r²SCAN + Boltzmann transport with electron-phonon scattering gives L10 PdZn (space group #123) (remark: this method missed its lab check on Hall coefficients for a constant mean free path; so anisotropic that a polycrystal's value can lie far from the mean) an initial slope dρ_H/dB of the ordinary Hall resistivity for B ∥ a at 295 K (negative if electron-like) of 0.145 ×10⁻¹⁰ m³/C, an initial slope dρ_H/dB of the ordinary Hall resistivity at 295 K for B ∥ c (negative if electron-like) of 1.29 ×10⁻¹⁰ m³/C, an orientationally averaged weak-field ordinary Hall coefficient at 295 K of 0.527 ×10⁻¹⁰ m³/C and a 295 K Hall mobility calculated from directional means (phonon scattering only) of 14 cm²/(V s).
HSE06 + Boltzmann transport with a constant mean free path predicts that Y3PbC (space group #221) (geometry optimized at the r²SCAN level) (remark: the same calculation in r2SCAN missed its lab check) has an initial slope dρ_H/dB of the ordinary Hall resistivity at 295 K (negative if electron-like) of -7.96 ×10⁻¹⁰ m³/C.